First-principles data

Ru2PtGa4 in I4/mmm was studied in HISS+SOC, where its volume equals 15 Å³ per atom.
Within GGA-PBEsol, KLuO2 in P63/mmc is found to have a volume of 15 Å³ per atom.